Calculated properties

According to LDA, Gd-substituted wurtzite AlN (33.3% cation-site substitution) ((0001) film at +2% biaxial strain, one quasi-random Al32Gd16N48 cell, single domain) (remark: not checked against measurements) has an elastic stiffness coefficient c11 (Voigt notation) of 233 GPa, an elastic stiffness coefficient c12 (Voigt notation) of 120 GPa, an elastic stiffness coefficient c13 (Voigt notation) of 116 GPa, an elastic stiffness coefficient c33 (Voigt notation) of 212 GPa and an elastic stiffness coefficient c44 (Voigt notation) of 79 GPa.
At the r2SCAN+rVV10 level, an F atom (bonded to Si; F-Si 1.63 Å; one of 2 alike) of intact adsorbed SiF4 on amorphous InGaZnO₄ surface at a coverage of 6.9 OH per nm² (coverage 0.86 per nm²) (remark: one small patch, and a learned potential made the glass; the surface is metastable, as it has a lower form; a bond of the surface opens) shows a height z (z = 0 at the top heavy atom of the adsorbate-free surface) of 1.0 angstrom.
At the ωB97M-V//ωB97X-D3(BJ) level, gaseous GaMe2(iBu) (name: isobutyldimethylgallium) shows a C 2p weight in the hole orbital created by vertical ionization of 76 %, a Ga 4p weight in the hole orbital created by vertical ionization of 10 %, a H 1s weight in the hole orbital created by vertical ionization of 8 %, a C 2s weight in the hole orbital created by vertical ionization of 4 % and a root-mean-square radius of the orbital emptied on vertical ionisation of 2.1 angstrom.
According to r2SCAN-D4/SMD//B3LYP-D4 with no outer waters, the aqueous conversion of [ScF(H2O)5]²⁺ (octahedral, singlet) to [ScF(H2O)7]²⁺ (dodecahedral, singlet) (balanced by liquid water) (remark: not checked against measurements) has a standard Gibbs energy difference (products − reactants) at 25 °C of 22.6 kJ mol⁻¹.
At the r2SCAN+rVV10 level, bare Cu(111) following hydrogen adsorption, 9.1 × 10¹⁴ cm⁻² H added (0.66 nm² cell) shows a back-bond scission count per cell of 0.0.
At the ωB97M-V//r2SCAN+rVV10 level, pyridine adsorbed on fluorinated anatase TiO2(101), with 5.2 terminal F and 5.2 bridging F per nm² (coverage 0.86 per nm², intact) (remark: not checked against measurements) shows an E_ads (negative for stable adsorption) of -0.77 eV.
At the r2SCAN level, oxygen vacancy near the a-SiO₂/a-InGaZnO₄ interface (1.5 Å into the amorphous SiO2 from interface 2, at a site bonded to 2 Si, Fermi level at the VBM of amorphous InGaZnO4, against O2 molecules) (remark: one site in one model; includes a wider rearrangement of the stack; the carrier is trapped on other atoms nearby; a lower state of another sort isn't counted; not converged with the cell's size; not checked against measurements) shows a formation energy (q = 0) of 4.89 eV.
According to ωB97M-V/SMD//B3LYP-D4, H₃PO₄ attack on a SiF₃-OSi(OH)₃ cluster representing SiO₂ with Si–O bond rupture in aqueous medium (3 further explicit waters, etchant at 1 mol/L, associative path) (remark: this method missed its lab check) has a Gibbs energy of activation at 25 °C taken as the largest increase from the reactants or any preceding minimum of 40.8 kJ mol⁻¹, a base-10 logarithm of the per-bond Eyring rate in s⁻¹ at 25 °C and an etchant concentration of 1 mol L⁻¹ of 5.6 and a dilute-limit log k at 25 °C (k = second-order Eyring rate constant per bond in M⁻¹ s⁻¹) of 5.6.
According to HSE06, N_O in amorphous In-Ga-Zn-O (In:Ga:Zn = 1:1:4) (at an O site originally bonded to Zn at 1.94 Å, Zn at 1.99 Å, Zn at 2.01 Å, Zn at 2.02 Å, Fermi level at the conduction band minimum, against ½N2 and ½O2) (remark: a learned potential made the glass; not checked against measurements, and a related check on crystals missed; one site in one model; may include the glass's own relaxation) has a defect formation energy, q = -1 of 3.80 eV.
At the LC-ωPBE-D3(BJ)/SMD//B3LYP-D4 level, Si-Ge bond breaking by HF₂⁻(aq) in SiGe modeled as a Si(GeH₃)₂(OH)-GeH₃ cluster (3 further explicit waters, etchant at 1 mol/L, associative path) (remark: this method missed its lab check; in ωB97M-V/SMD it lies below a neighboring minimum, so is no barrier from that side) shows a Gibbs energy ΔG of transition state 3 (hydrogen transfer step) with respect to infinitely separated reactants at 25 °C of 81.6 kJ mol⁻¹.
At the HSE06 level, free-standing monolayer 2H-MoSe2 shows a calculated energy band gap of 1.98 eV.
At the r2SCAN+rVV10 level, one Li atom on a perfect, vacancy-free 1T-PtS₂ ML sheet (freestanding) (where it lands) shows a Bader charge of Li of 0.91 e and a d_min(Li–S) of 2.47 angstrom.